Simulation summary

Ni3Pt4Cu [P4/mmm] (at 10 GPa) was studied in PBEsol, where its density of states within about 0.2 eV of the Fermi level equals 1.337 states/eV per atom, its spin polarisation near the Fermi level equals -34.80 % and its largest spin moment on one atom equals 0.675 μB.
Ni3Pd2Co2 [Cm, no. 8] was studied in HSE06 (remark: doubtful: the cell isn't fully relaxed), where its density of states within about 0.2 eV of the Fermi level equals 0.324 states/eV per atom, its spin polarisation near the Fermi level equals -23.24 % and its largest spin moment on one atom equals 2.406 μB.